CHGNet 0.3.0 (machine-learned potential) predicts that Pt4AgTiCu4 (Pmmm) (-3% biaxial strain in the (100) plane) has a lowest optical phonon at the zone centre (negative if imaginary) of -37.28 cm⁻¹.